{"formula": "cubic Y₂O₃", "sg": "Ia3̄, #206", "case": "substitutional Ca impurity at the Y site (Ca_Y), at the 8a Wyckoff position, CN = 6 (O), d_avg = 2.28 Å, growth conditions most favourable for incorporation, Δμ(Ca) = -5.31 eV, Δμ(Y) = -8.04 eV, zero = pure element", "xc": "r2SCAN with HSE06 band edges + a polaron self-interaction correction", "remark": "not checked against measurements", "charge-state 0 formation energy (EF at the VB maximum) [eV]": 1.57}
{"formula": "orthorhombic ordered Hf₀.₅Zr₀.₅O₂", "sg": "Cmmm, #65", "case": "As interstitial (Asᵢ), under the most favourable growth conditions for the dopant, Δμ_As = 0 eV relative to the elemental phase", "xc": "r2SCAN with HSE06 band edges", "remark": "a lower state may be missing; the guest may have taken a host atom's site; not checked against measurements", "charge-state +3 formation energy (EF at the VB maximum) [eV]": -4.51, "defect formation energy with EF halfway between the VBM and CBM [eV]": 3.44}
{"formula": "zinc blende Ge₀.₅Si₀.₅", "case": "substitutional Be impurity at the Ge site (Be_Ge), dopant-favourable growth limit, (Δμ_Be, Δμ_Ge) = (0, 0) eV with respect to the elements", "xc": "r2SCAN with HSE06 band edges + a hydrogenic model with r2SCAN's band mass", "remark": "not checked against measurements", "charge-state 0 formation energy (EF at the VB maximum) [eV]": 2.33, "charge-state -1 formation energy (EF at the VB maximum) [eV]": 2.37}
{"formula": "ceria (CeO2)", "sg": "Fm-3m", "case": "La on Ce's site, in the growth that favours it most, with chemical potentials relative to the elements of -7.53 eV for La and -8.97 eV for Ce", "xc": "r2SCAN with HSE06 band edges", "remark": "not checked against measurements", "charge-state -1 formation energy (EF at the VB maximum) [eV]": 2.06, "defect formation energy with EF halfway between the VBM and CBM [eV]": 0.24}